With HSE06, we obtain for the (1 0 0) MgLaPd2Al surface (space group P4/nmm) (12.8 Å film) a density of electronic states g(E) within roughly 0.2 eV on either side of the Fermi level of 0.523 states/eV per atom.